Crystal  Case  Theory  Remark  Mean Nb-Nb coordination number  Partial coordination number of Ni around Nb  Partial coordination number of Nb around Ni  Mean Ni-Ni coordination number
amorphous Ni60Nb40  without spin, neighbours within 0.45 Å of the summed covalent radii  r2SCAN  a learned potential made the glass  5.80  8.88  5.92  5.44